Computed values

a-InGaZnO (In:Ga:Zn = 2:3:1), O atom (neighbours Ga at 1.94 Å (which has 5 O), Ga at 2.06 Å (5 O), In at 2.23 Å (5 O), In at 2.37 Å (6 O)), quenched sample no. 8, free of defects, convolved with a 1 eV broadening function, energies calibrated on the observed peak of ZnO by r²SCAN with half a core hole (remark: not checked against measurements; a learned potential made the glass) => peak cross-section of the O K-edge absorption (1st of 3 peaks) 1.52 Mb, peak cross-section of the O K-edge absorption (2nd of 3 peaks) 0.87 Mb, peak cross-section of the O K-edge absorption (3rd of 3 peaks) 0.83 Mb
amorphous Ga2O3, O atom (neighbours Ga at 1.90 Å (which has 5 O), Ga at 1.90 Å (5 O), Ga at 1.95 Å (6 O)), defect-free, quenched sample 8, 1 eV broadening, energy scale calibrated to ZnO's measured peak by r²SCAN with a full core hole (remark: not checked against measurements; a learned potential made the glass) => peak cross-section of the O K-edge absorption (1st of 4 peaks) 1.17 Mb, peak cross-section of the O K-edge absorption (2nd of 4 peaks) 0.56 Mb, peak cross-section of the O K-edge absorption (3rd of 4 peaks) 0.88 Mb, peak cross-section of the O K-edge absorption (4th of 4 peaks) 0.54 Mb
In-Ga-O in the amorphous phase (In:Ga at. ratio 1:1), O atom (neighbours Ga at 1.86 Å (which has 4 O), In at 2.12 Å (5 O), In at 2.14 Å (5 O); 2.19 Å from the defect) at an O vacancy (charge +2; the missing O was bonded to 1 In and 2 Ga; nearest metals Ga at 1.8 Å, Ga at 2.3 Å, In at 2.5 Å, In at 3.1 Å and In at 3.4 Å), 1 eV broadening, energies calibrated against the measured ZnO peak by r²SCAN with half a core hole (remark: not checked against measurements; a learned potential made the glass) => peak cross-section of the O K-edge absorption (1st of 4 peaks) 1.01 Mb, peak cross-section of the O K-edge absorption (2nd of 4 peaks) 1.11 Mb, peak cross-section of the O K-edge absorption (3rd of 4 peaks) 0.48 Mb, peak cross-section of the O K-edge absorption (4th of 4 peaks) 0.49 Mb
a-InGaZnO (In:Ga:Zn = 1:4:1), O atom (neighbours Ga at 1.80 Å (which has 4 O), In at 2.07 Å (6 O), Zn at 2.09 Å (5 O)), quenched sample no. 7, free of defects, convolved with a 1 eV broadening function, energies calibrated on the observed peak of ZnO by r²SCAN with half a core hole (remark: not checked against measurements; a learned potential made the glass) => peak cross-section of the O K-edge absorption (1st of 5 peaks) 0.87 Mb, peak cross-section of the O K-edge absorption (2nd of 5 peaks) 0.98 Mb, peak cross-section of the O K-edge absorption (3rd of 5 peaks) 1.01 Mb, peak cross-section of the O K-edge absorption (4th of 5 peaks) 0.75 Mb, peak cross-section of the O K-edge absorption (5th of 5 peaks) 0.52 Mb
Ga-Zn-O in the amorphous phase (Ga:Zn at. ratio 1:5), O atom (neighbours Ga at 1.85 Å (which has 4 O), Zn at 1.88 Å (4 O), Zn at 1.91 Å (4 O)), quenched sample no. 2, free of defects, convolved with a 1 eV broadening function, energies calibrated on the observed peak of ZnO by LAK with a full core hole on r²SCAN geometries (remark: not checked against measurements; a learned potential made the glass) => peak cross-section of the O K-edge absorption (1st of 3 peaks) 0.93 Mb, peak cross-section of the O K-edge absorption (2nd of 3 peaks) 0.69 Mb, peak cross-section of the O K-edge absorption (3rd of 3 peaks) 0.42 Mb
In-Zn-O in the amorphous phase (In:Zn at. ratio 2:1), O atom (neighbours In at 2.03 Å (which has 5 O), In at 2.15 Å (6 O), In at 2.18 Å (6 O)), quenched sample no. 5, free of defects, convolved with a 1 eV broadening function, energies calibrated on the observed peak of ZnO by LAK with a full core hole on r²SCAN geometries (remark: not checked against measurements; a learned potential made the glass) => peak cross-section of the O K-edge absorption (1st of 4 peaks) 0.93 Mb, peak cross-section of the O K-edge absorption (2nd of 4 peaks) 0.69 Mb, peak cross-section of the O K-edge absorption (3rd of 4 peaks) 0.59 Mb, peak cross-section of the O K-edge absorption (4th of 4 peaks) 0.49 Mb
amorphous InGaZnO₄ generated with a cooling rate of 3 K/ps, O atom (neighbours Ga at 1.83 Å (which has 4 O), In at 2.05 Å (5 O), In at 2.23 Å (6 O)), quenched sample no. 5, free of defects, convolved with a 1 eV broadening function, energies calibrated on the observed peak of ZnO by r²SCAN with half a core hole (remark: not checked against measurements; a learned potential made the glass) => peak cross-section of the O K-edge absorption (1st of 4 peaks) 0.99 Mb, peak cross-section of the O K-edge absorption (2nd of 4 peaks) 0.95 Mb, peak cross-section of the O K-edge absorption (3rd of 4 peaks) 0.82 Mb, peak cross-section of the O K-edge absorption (4th of 4 peaks) 0.43 Mb
In-Ga-O in the amorphous phase (In:Ga at. ratio 1:5), O atom (neighbours Ga at 1.82 Å (which has 4 O), Ga at 1.89 Å (5 O), In at 2.14 Å (6 O)), quenched sample no. 6, free of defects, convolved with a 1 eV broadening function, energies calibrated on the observed peak of ZnO by r²SCAN with half a core hole (remark: not checked against measurements; a learned potential made the glass) => peak cross-section of the O K-edge absorption (1st of 3 peaks) 0.98 Mb, peak cross-section of the O K-edge absorption (2nd of 3 peaks) 0.92 Mb, peak cross-section of the O K-edge absorption (3rd of 3 peaks) 1.27 Mb
amorphous In-Ga-Zn oxide (In:Ga:Zn = 3:2:1), O atom (neighbours Ga at 1.81 Å (which has 4 O), Zn at 2.05 Å (5 O), In at 2.38 Å (6 O)), defect-free, quenched sample 2, 1 eV broadening, energy scale calibrated to ZnO's measured peak by r²SCAN with half a core hole (remark: not checked against measurements; a learned potential made the glass) => peak cross-section of the O K-edge absorption (1st of 3 peaks) 1.18 Mb, peak cross-section of the O K-edge absorption (2nd of 3 peaks) 0.69 Mb, peak cross-section of the O K-edge absorption (3rd of 3 peaks) 0.48 Mb
amorphous Ga-Zn oxide (Ga:Zn = 2:1), O atom (neighbours Ga at 1.81 Å (which has 4 O), Zn at 1.91 Å (4 O), Zn at 1.94 Å (4 O)), defect-free, quenched sample 1, 1 eV broadening, energy scale calibrated to ZnO's measured peak by r²SCAN with a full core hole (remark: not checked against measurements; a learned potential made the glass) => peak cross-section of the O K-edge absorption (1st of 3 peaks) 1.05 Mb, peak cross-section of the O K-edge absorption (2nd of 3 peaks) 0.92 Mb, peak cross-section of the O K-edge absorption (3rd of 3 peaks) 0.40 Mb
In-Zn-O in the amorphous phase (In:Zn at. ratio 1:5), O atom (neighbours Zn at 1.89 Å (which has 4 O), Zn at 1.97 Å (4 O), Zn at 1.98 Å (4 O), Zn at 2.05 Å (4 O)), quenched sample no. 5, free of defects, convolved with a 1 eV broadening function, energies calibrated on the observed peak of ZnO by r²SCAN with a full core hole (remark: not checked against measurements; a learned potential made the glass) => peak cross-section of the O K-edge absorption (1st of 2 peaks) 1.15 Mb, peak cross-section of the O K-edge absorption (2nd of 2 peaks) 0.50 Mb
a-InGaZnO (In:Ga:Zn = 10:1:1), O atom (neighbours Zn at 1.91 Å (which has 4 O), In at 2.11 Å (6 O), In at 2.14 Å (6 O)), quenched sample no. 6, free of defects, convolved with a 1 eV broadening function, energies calibrated on the observed peak of ZnO by r²SCAN with a full core hole (remark: not checked against measurements; a learned potential made the glass) => peak cross-section of the O K-edge absorption (1st of 3 peaks) 0.90 Mb, peak cross-section of the O K-edge absorption (2nd of 3 peaks) 0.94 Mb, peak cross-section of the O K-edge absorption (3rd of 3 peaks) 0.36 Mb
a-In₂O₃, O atom (neighbours In at 2.06 Å (which has 5 O), In at 2.12 Å (6 O), In at 2.15 Å (6 O); 3.86 Å from the defect) at an O vacancy (charge +2; the missing O was bonded to 4 In; nearest metals In at 2.1 Å, In at 2.1 Å, In at 2.6 Å, In at 3.0 Å and In at 3.5 Å), 1 eV broadening, energies calibrated against the measured ZnO peak by r²SCAN with a full core hole (remark: not checked against measurements; a learned potential made the glass) => peak cross-section of the O K-edge absorption (1st of 3 peaks) 0.98 Mb, peak cross-section of the O K-edge absorption (2nd of 3 peaks) 0.70 Mb, peak cross-section of the O K-edge absorption (3rd of 3 peaks) 0.77 Mb
Ga-Zn-O in the amorphous phase (Ga:Zn at. ratio 1:1), O atom (neighbours Ga at 1.84 Å (which has 4 O), Ga at 1.85 Å (4 O), Ga at 2.01 Å (5 O)), quenched sample no. 2, free of defects, convolved with a 1 eV broadening function, energies calibrated on the observed peak of ZnO by r²SCAN with half a core hole (remark: not checked against measurements; a learned potential made the glass) => peak cross-section of the O K-edge absorption (1st of 4 peaks) 1.26 Mb, peak cross-section of the O K-edge absorption (2nd of 4 peaks) 1.01 Mb, peak cross-section of the O K-edge absorption (3rd of 4 peaks) 0.89 Mb, peak cross-section of the O K-edge absorption (4th of 4 peaks) 0.43 Mb
In-Ga-O in the amorphous phase (In:Ga at. ratio 1:2), O atom (neighbours Ga at 1.88 Å (which has 5 O), Ga at 2.08 Å (5 O), In at 2.17 Å (5 O), In at 2.34 Å (5 O); 1.56 Å from the defect) at an O vacancy (charge +2; the missing O was bonded to 2 In and 1 Ga; nearest metals Ga at 2.0 Å, In at 2.1 Å, In at 2.5 Å, In at 3.0 Å and In at 3.2 Å), 1 eV broadening, energies calibrated against the measured ZnO peak by LAK with a full core hole on r²SCAN geometries (remark: not checked against measurements; a learned potential made the glass) => peak cross-section of the O K-edge absorption (1st of 3 peaks) 1.29 Mb, peak cross-section of the O K-edge absorption (2nd of 3 peaks) 0.71 Mb, peak cross-section of the O K-edge absorption (3rd of 3 peaks) 0.36 Mb
In-Zn-O in the amorphous phase (In:Zn at. ratio 5:1), O atom (neighbours In at 2.12 Å (which has 6 O), In at 2.15 Å (5 O), In at 2.18 Å (6 O)), quenched sample no. 1, free of defects, convolved with a 1 eV broadening function, energies calibrated on the observed peak of ZnO by r²SCAN with a full core hole (remark: not checked against measurements; a learned potential made the glass) => peak cross-section of the O K-edge absorption (1st of 3 peaks) 1.10 Mb, peak cross-section of the O K-edge absorption (2nd of 3 peaks) 0.69 Mb, peak cross-section of the O K-edge absorption (3rd of 3 peaks) 0.67 Mb
amorphous In-Zn oxide (In:Zn = 1:1), O atom (neighbours Zn at 1.99 Å (which has 4 O), Zn at 1.99 Å (4 O), In at 2.16 Å (5 O), In at 2.17 Å (6 O)), defect-free, quenched sample 6, 1 eV broadening, energy scale calibrated to ZnO's measured peak by LAK with a full core hole on r²SCAN geometries (remark: not checked against measurements; a learned potential made the glass) => peak cross-section of the O K-edge absorption (1st of 3 peaks) 0.95 Mb, peak cross-section of the O K-edge absorption (2nd of 3 peaks) 0.77 Mb, peak cross-section of the O K-edge absorption (3rd of 3 peaks) 0.57 Mb
a-InGaZnO (In:Ga:Zn = 3:1:1), O atom (neighbours Zn at 1.89 Å (which has 3 O), In at 2.20 Å (6 O), In at 2.23 Å (6 O), In at 2.25 Å (6 O)), quenched sample no. 5, free of defects, convolved with a 1 eV broadening function, energies calibrated on the observed peak of ZnO by r²SCAN with half a core hole (remark: not checked against measurements; a learned potential made the glass) => peak cross-section of the O K-edge absorption (1st of 2 peaks) 1.60 Mb, peak cross-section of the O K-edge absorption (2nd of 2 peaks) 1.01 Mb
a-InGaZnO (In:Ga:Zn = 2:1:3), O atom (neighbours Zn at 1.93 Å (which has 5 O), Zn at 2.02 Å (4 O), Zn at 2.09 Å (5 O), In at 2.17 Å (6 O)), quenched sample no. 4, free of defects, convolved with a 1 eV broadening function, energies calibrated on the observed peak of ZnO by r²SCAN with half a core hole (remark: not checked against measurements; a learned potential made the glass) => peak cross-section of the O K-edge absorption (the only peak) 1.41 Mb
In-Ga-O in the amorphous phase (In:Ga at. ratio 2:1), O atom (neighbours Ga at 1.95 Å (which has 5 O), In at 2.13 Å (6 O), In at 2.16 Å (6 O), In at 2.22 Å (6 O)), quenched sample no. 7, free of defects, convolved with a 1 eV broadening function, energies calibrated on the observed peak of ZnO by LAK with a full core hole on r²SCAN geometries (remark: not checked against measurements; a learned potential made the glass) => peak cross-section of the O K-edge absorption (1st of 3 peaks) 0.94 Mb, peak cross-section of the O K-edge absorption (2nd of 3 peaks) 0.71 Mb, peak cross-section of the O K-edge absorption (3rd of 3 peaks) 0.78 Mb
a-InGaZnO (In:Ga:Zn = 1:1:2), O atom (neighbours In at 2.09 Å (which has 5 O), In at 2.11 Å (6 O), In at 2.18 Å (5 O)), defect-free cell from quench 7, reconstructed into a lower-energy geometry, 1 eV spectral smearing, energy scale anchored to the experimental peak of ZnO by r²SCAN with a full core hole (remark: not checked against measurements; a learned potential made the glass) => peak cross-section of the O K-edge absorption (1st of 4 peaks) 1.13 Mb, peak cross-section of the O K-edge absorption (2nd of 4 peaks) 0.78 Mb, peak cross-section of the O K-edge absorption (3rd of 4 peaks) 0.54 Mb, peak cross-section of the O K-edge absorption (4th of 4 peaks) 0.54 Mb
a-InGaZnO (In:Ga:Zn = 5:1:3), O atom (neighbours Zn at 2.02 Å (which has 4 O), In at 2.04 Å (4 O), Zn at 2.13 Å (4 O), In at 2.23 Å (6 O); 2.51 Å from the defect) at an O vacancy (charge +2; the missing O was bonded to 2 In and 2 Zn; nearest metals In at 2.1 Å, Zn at 2.2 Å, In at 2.6 Å, Zn at 2.8 Å and In at 3.4 Å), 1 eV broadening, energies calibrated against the measured ZnO peak by r²SCAN with a full core hole (remark: not checked against measurements; a learned potential made the glass) => peak cross-section of the O K-edge absorption (1st of 3 peaks) 1.02 Mb, peak cross-section of the O K-edge absorption (2nd of 3 peaks) 0.64 Mb, peak cross-section of the O K-edge absorption (3rd of 3 peaks) 0.52 Mb
In-Ga-O in the amorphous phase (In:Ga at. ratio 3:1), O atom (of a hydroxyl; neighbours Ga at 2.11 Å (which has 6 O), In at 2.27 Å (6 O), In at 2.57 Å (6 O); H at 0.974 Å; 0.97 Å from the defect) at interstitial H (charge +1; as a hydroxyl; nearest metals Ga at 2.4 Å, In at 2.6 Å, In at 2.7 Å, In at 2.8 Å and In at 3.1 Å), 1 eV broadening, energies calibrated against the measured ZnO peak by r²SCAN with half a core hole (remark: not checked against measurements; a learned potential made the glass) => peak cross-section of the O K-edge absorption (1st of 3 peaks) 1.34 Mb, peak cross-section of the O K-edge absorption (2nd of 3 peaks) 1.04 Mb, peak cross-section of the O K-edge absorption (3rd of 3 peaks) 0.63 Mb
amorphous In-Ga-Zn oxide (In:Ga:Zn = 2:1:2), O atom (neighbours Zn at 1.96 Å (which has 4 O), Zn at 1.97 Å (5 O), In at 2.14 Å (5 O), In at 2.15 Å (6 O)), defect-free, quenched sample 7, 1 eV broadening, energy scale calibrated to ZnO's measured peak by r²SCAN with half a core hole (remark: not checked against measurements; a learned potential made the glass) => peak cross-section of the O K-edge absorption (1st of 4 peaks) 0.60 Mb, peak cross-section of the O K-edge absorption (2nd of 4 peaks) 1.12 Mb, peak cross-section of the O K-edge absorption (3rd of 4 peaks) 1.00 Mb, peak cross-section of the O K-edge absorption (4th of 4 peaks) 0.50 Mb
amorphous Ga-Zn oxide (Ga:Zn = 5:1), O atom (neighbours Ga at 1.81 Å (which has 4 O), Ga at 1.96 Å (5 O), Ga at 2.00 Å (5 O)), defect-free, quenched sample 6, 1 eV broadening, energy scale calibrated to ZnO's measured peak by r²SCAN with half a core hole (remark: not checked against measurements; a learned potential made the glass) => peak cross-section of the O K-edge absorption (1st of 2 peaks) 1.43 Mb, peak cross-section of the O K-edge absorption (2nd of 2 peaks) 0.92 Mb
amorphous Ga-Zn oxide (Ga:Zn = 1:2), O atom (neighbours Ga at 1.83 Å (which has 4 O), Ga at 1.95 Å (5 O), Zn at 2.14 Å (4 O), Zn at 2.37 Å (5 O); 2.97 Å from the defect) at an O vacancy (charge +2; the missing O was bonded to 2 Ga and 1 Zn; nearest metals Zn at 2.8 Å, Ga at 2.9 Å, Ga at 3.0 Å, Zn at 3.0 Å and Ga at 3.3 Å), 1 eV broadening, energy scale calibrated to ZnO's measured peak by LAK with a full core hole on r²SCAN geometries (remark: not checked against measurements; a learned potential made the glass; includes a lasting rearrangement of the glass) => peak cross-section of the O K-edge absorption (1st of 2 peaks) 1.28 Mb, peak cross-section of the O K-edge absorption (2nd of 2 peaks) 0.48 Mb